First-principles data

When tetragonal La2Pt4CuGa3 (P-4m2) is calculated with r2SCAN, the La 5d electron count per atom (filled states) is 2.0, the centre of gravity of the occupied La 5d states with respect to the Fermi energy is -2.99 eV, the La 4f electron count per atom (filled states) is 0.2, the centre of gravity of the occupied La 4f states with respect to the Fermi energy is -2.24 eV, the Pt 5d electron count per atom (filled states) is 9.0 and the centre of gravity of the occupied Pt 5d states with respect to the Fermi energy is -3.72 eV. We ran r2SCAN on trigonal Mg2ZrPt3 (P-3m1) and found that its unscreened intraband plasma energy is 5.46 eV, its lowest-energy plasmon is 12.88 eV, its plasmonic quality factor −ε_1/ε_2 at 633 nm is 0.96, its fraction of incident sunlight absorbed by an opaque specimen is 31 %, its T_lum (film thickness 10 nm) is 43 % and its width of the hyperbolic region is 0.00 eV. We ran r2SCAN+rVV10 on the 121Sb Mössbauer spectrum of monoclinic LaSbS2Br2 (P2_1/c) and found that its average isomer shift relative to InSb is -4.89 mm/s. When rhombohedral Mg3Ni3PdO8 (R-3m) is calculated with r2SCAN+U, the ab-plane effective electron mass is 0.96 m₀ and the conduction-band effective mass along c is 0.91 m₀.